DFT results

wurtzite silicon carbide by DFT (r2SCAN) => maximum thickness-extensional electromechanical coupling k_t² 0.2 %, highest longitudinal piezoelectric charge constant 0.6 pC/N, maximum longitudinal piezoelectric stress coefficient 0.33 C m⁻², largest thin-film transverse piezoelectric coefficient e31,f 0.16 C m⁻², g33,max 6.4 mV m/N, largest ratio of the squared effective piezoelectric coefficient e31,f to the absolute permittivity 0.3 GPa
yttrium orthoferrite in R3c by r²SCAN+U, with HSE06's ε∞ => maximum thickness-extensional electromechanical coupling k_t² 23.9 %, g33,max 86.1 mV m/N, largest ratio of the squared effective piezoelectric coefficient e31,f to the absolute permittivity 3.3 GPa, k²_max (thickness-shear mode) 9.6 %